* a free-standing (110) film of 6 cation layers cut from rutile (P42/mnm) TiO2, 2×1 cell, bare, doped with 2 Dy for Ti and 1 O vacancy per 38 Å² cell, dopants in the outermost cation layer: LDA on r²SCAN+rVV10 geometries (remark: the same calculation in r2SCAN+rVV10 missed its lab check; includes a lasting rearrangement of the host) ΔE<sub>seg</sub>(Dy) relative to the middle of the film, < 0 if favorable -0.472 eV per Dy